First-principles data

Formula; Space group; Functional; Calculated minimum direct band gap [eV]
LaCaH₅; P4/mmm; PBEsol; 1.84